Calculated properties

Within r2SCAN, W<sub>2</sub>La<sub>3</sub>Li<sub>3</sub>O<sub>12</sub> (space group Ia-3d, No. 230) is found to have a volume of 12.6 Å^3/atom.
Within HSE06, Zr<sub>2</sub>La<sub>2</sub>O<sub>5</sub>SeS (space group I4mm, No. 107) is found to have a calculated smallest valence-to-conduction band separation at the same k-point of 2.99 eV and a calculated E<sub>g</sub>^SOC of 2.86 eV.
Within r2SCANh, Cs3NaCu2Te2S (space group Cmcm) is found to have a volume of 42.9 Å^3/atom.
The (110) surface plane of Heusler SnZrCo<sub>2</sub> (space group Fm-3m, No. 225) was studied in r2SCAN (remark: on (110), next to Co and Zr), where its DFT-r2SCAN energy of side-by-side NH<sub>3</sub> dissociation products equals -1.38 eV.
Al<sub>2</sub>ZnAs<sub>2</sub>Te (space group Pca2<sub>1</sub>, No. 29) was studied in r2SCAN, where its enthalpy of formation equals -0.57 eV/atom.
Within r2SCAN, the (110) surface plane of indium(III) phosphide (InP) (remark: on (110), nearest to In and P) is found to have a DFT-r2SCAN energy of side-by-side CH<sub>4</sub> dissociation products of 0.73 eV.
Within PBEsol, NbW2B (space group Cmcm) is found to have a shear modulus of 175 GPa and a tensile modulus of 439 GPa.
Within the study of a defect (r2SCAN+rVV10, against HSE06's band edges), interstitial H in CuBS<sub>2</sub> (space group Cmc2<sub>1</sub>, No. 36) is found to have a H⁺ interstitial formation energy at the valence band edge of 0.97 eV and an E<sub>form</sub> (mid-gap Fermi level, growth conditions favoring the defect) of 0.74 eV.
Within r2SCAN, MoW<sub>7</sub> (space group Im-3m, No. 229) is found to have a bulk modulus B of 314 GPa.
Within r2SCAN+U+rVV10, Fe<sub>4</sub>GeB<sub>4</sub>O<sub>20</sub>S<sub>2</sub> (space group P-3, No. 147) is found to have an energy of exfoliation of 17.9 meV/Å².
CrCaBa<sub>2</sub>O<sub>6</sub> (space group P2<sub>1</sub>/m, No. 11) was studied in r2SCAN+U, where its magnetization M equals 0.00 Bohr magnetons per atom.
Within r2SCAN+U+rVV10, silver cobalt oxide (AgCoO<sub>2</sub>) (space group P6<sub>3</sub>/mmc, No. 194) is found to have a calculated smallest valence-to-conduction band separation at the same k-point of 2.39 eV.
PbPoO<sub>3</sub> (space group P2<sub>1</sub>/c, No. 14) (elements: metals) was studied in r2SCAN, where its minimum anti-site pair energy equals 0.48 eV.
Pd<sub>10</sub>FeCa<sub>4</sub>LiO<sub>16</sub> (space group I-42m, No. 121) was studied in r2SCAN, where its volume equals 11.8 Å^3/atom.
Within HSE06, ZrAl<sub>2</sub>BaO<sub>6</sub> (space group C2/c, No. 15) is found to have a calculated band gap of 6.39 eV.
CsAg7Bi8F32 (space group P4/mmm) was studied in r2SCAN0, where its calculated band gap equals 4.86 eV.
Within r2SCAN+rVV10, SnK<sub>4</sub>Se<sub>4</sub> (space group P-43n, No. 218) is found to have a theoretical density of 3.23 g/cm^3, an energy relative to competing phases of -35 meV atom⁻¹ and an E<sub>coh</sub> of 3.20 eV/atom. Experimentally, SnK4Se4 (orthorhombic) has a density of 3.13 g/cm³ (single crystal, calculated from X-ray cell).
ZnCdHg<sub>2</sub>S<sub>4</sub> (space group Pmm2, No. 25) was studied in r2SCAN, where its theoretical density equals 6.09 g/cm^3, its energy relative to competing phases equals 33 meV atom⁻¹ and its E<sub>coh</sub> equals 2.45 eV/atom.
Within r2SCAN, PbWNbTi (space group I4/mmm, No. 139) is found to have a shear modulus of 34 GPa and a tensile modulus of 93 GPa.
BiCa<sub>3</sub>BO<sub>3</sub> (space group P6<sub>3</sub>/mmc, No. 194) was studied in r2SCAN, where its theoretical density equals 4.29 g/cm^3 and its E<sub>coh</sub> equals 5.28 eV/atom.
hR24-tungsten triboride (space group R-3m, No. 166) was studied in PBEsol, where its shear modulus equals 249 GPa and its tensile modulus equals 585 GPa.
Within r2SCAN, GaNi<sub>3</sub>Mo<sub>6</sub>N<sub>2</sub> (space group R32, No. 155) is found to have a shear modulus of 139 GPa and a tensile modulus of 358 GPa.
InAu<sub>3</sub>Sb<sub>2</sub> (space group I4/mmm, No. 139) was studied in r2SCAN, where its volume equals 23.2 Å^3/atom.
Within r2SCAN, W<sub>2</sub>Cu<sub>3</sub>K<sub>3</sub>S<sub>7</sub> (space group P2<sub>1</sub>, No. 4) is found to have an enthalpy of formation of -0.87 eV/atom.